Simulation summary

r2SCAN ΔSCF on r2SCAN+rVV10 geometries gives a C atom (in a molecule with no bond to the surface; bonded to H, 2 C and Mo; one of 12 alike) of intact adsorbed Mo(C6H6)2 on a-SiO₂ functionalized with OH at 4.1 groups/nm² (0.69 nm⁻² coverage) (remark: not checked against measurements; one small patch, and a learned potential made the glass; the surface is metastable, as it has a lower form) a core-level C 1s binding-energy shift (relative to C bonded to H, 2 C and Mo in gaseous Mo(C6H6)2) of 0.12 eV, an initial-state part of the C 1s shift (relative to C bonded to H, 2 C and Mo in gaseous Mo(C6H6)2) of 0.70 eV and a final-state (screening) part of the C 1s shift (relative to C bonded to H, 2 C and Mo in gaseous Mo(C6H6)2) of -0.58 eV.